cobalt (Co) in P63/mmc, hexagonal, [0001] step on the (10-10) surface, one-layer step derived from non-reconstructed vicinal (3-1-20), 6.1 Å terraces capped by a narrowly spaced plane pair, second most energetically favorable edge termination at the PBEsol level, its lowest-coordination site being Co with 5 nearest neighbors by r²SCAN+rVV10 on rescaled PBEsol geometries (remark: such dipoles came out smaller than the few measured ones) → step dipole moment per period (positive if it lowers the work function) 0.345 D
rhodium (Rh) in Fm-3m, cubic, [1-12] step on the (110) surface, vicinal model: unreconstructed (13 11 -1), single-height steps, terrace width = 13.1 Å by r²SCAN+rVV10 on rescaled PBEsol geometries (remark: run without spin, though a magnetic state lies lower; rough, as it depends on the slab's thickness; such dipoles came out smaller than the few measured ones) → step dipole moment per period (positive if it lowers the work function) 0.014 D